DFT results

Q: What does transition-state theory on RPBE with r2SCAN+rVV10's prefactor give for a single Ag adatom on Al(111) under 1.5% of biaxial tension (remark: not checked against measurements; the prefactor is assumed, and may be tenfold off)?
A: The Γ_ex per path for adatom exchange with a surface atom at 25 °C is 180 s⁻¹, the Γ_ex per path for adatom exchange with a surface atom at 100 °C is 17000 s⁻¹, the Γ_ex per path for adatom exchange with a surface atom at 250 °C is 3.3e+06 s⁻¹ and the Γ_ex per path for adatom exchange with a surface atom at 400 °C is 5.9e+07 s⁻¹.

Task: estimate the transition-state theory on RPBE with r2SCAN+rVV10's prefactor result for a single Mn adatom on Cu(110) under 1.5% of biaxial tension (remark: not checked against measurements; the prefactor is assumed, and may be tenfold off).
Answer: Γ_ex per path for adatom exchange with a surface atom at 25 °C 6.6e+09 s⁻¹, Γ_ex per path for adatom exchange with a surface atom at 100 °C 2e+10 s⁻¹ and Γ_ex per path for adatom exchange with a surface atom at 250 °C 7.4e+10 s⁻¹

Q: What does transition-state theory on r2SCAN+rVV10 with PBEsol's prefactor give for a single Si adatom on Mo(100) (remark: this method missed its lab check on barriers; the slab's magnetism may be an artefact; the prefactor is assumed, and may be tenfold off)?
A: The Γ_ex per path for adatom exchange with a surface atom at 25 °C is 8.3e-22 s⁻¹, the Γ_ex per path for adatom exchange with a surface atom at 100 °C is 5.6e-15 s⁻¹, the Γ_ex per path for adatom exchange with a surface atom at 250 °C is 3.4e-07 s⁻¹ and the Γ_ex per path for adatom exchange with a surface atom at 400 °C is 0.0071 s⁻¹.